Simulation summary

crystal	system	theory	remark	result
amorphous indium gallium oxide with an atomic In:Ga ratio of 1:5	O atom (bonded to 3 Ga; to 1 In and 2 Ga without the defect; 3.33 Å from the defect) at an O vacancy (charge +2; the missing O was bonded to 1 In and 2 Ga; nearest metals Ga at 2.1 Å, Ga at 2.3 Å, In at 2.4 Å, Ga at 3.1 Å and Ga at 3.2 Å)	r²SCAN	such values missed their lab check; a learned potential made the glass; includes a lasting rearrangement of the glass	¹⁷O NMR quadrupolar coupling parameter C_Q 4.09 MHz; EFG asymmetry parameter η 0.57
amorphous Ga-Zn oxide (Ga:Zn = 5:1)	O atom (bonded to 2 Ga and 1 Zn; 1.44 Å from the defect) at interstitial H (charge -1; as a hydroxyl; nearest metals Ga at 2.3 Å, Ga at 2.4 Å, Ga at 2.6 Å, Ga at 2.7 Å and Zn at 3.1 Å)	LAK on r2SCAN geometries	such values missed their lab check; a learned potential made the glass; metals trap two of the electrons	¹⁷O NMR quadrupolar coupling parameter C_Q -5.89 MHz
amorphous gallium zinc oxide with an atomic Ga:Zn ratio of 2:1	O atom (bonded to 2 Ga and 1 Zn at 1.85 to 1.98 Å), defect-free, melt-quenched sample 8	r2SCAN with semicore states	such values missed their lab check; a learned potential made the glass	¹⁷O NMR quadrupolar coupling parameter C_Q 4.18 MHz